When RhSi4O10 [P4/ncc] is calculated with HSE06+D3, the density is 2.974 g/cm^3, the mean NN distance is 1.627 Å, the lattice parameter along the a axis is 7.372 Å, the cell length c is 15.42 Å and the Rh-site bond length averaged over the 4 nearest neighbours is 1.861 Å.

We ran rMS-RPBEl on Ba₄Mg₃Li [P4/mmm, No. 123] and found that its E_form is -0.03 eV atom⁻¹.